Computed values

When a H interstitial defect in LaZnPO (space group P4/nmm) (under the most favorable growth conditions for the defect) is calculated with r2SCAN with HSE06 band edges, the formation energy with Fermi level in mid gap is 1.36 eV. When an As atom occupying a P lattice site in FeSi₄P₄ (space group P1) (1a site, fractional coordinates 0.63, 0.4, 0.12, growth limit where the defect forms most readily) is calculated with r2SCAN with HSE06 band edges, the formation energy with Fermi level in mid gap is 0.25 eV.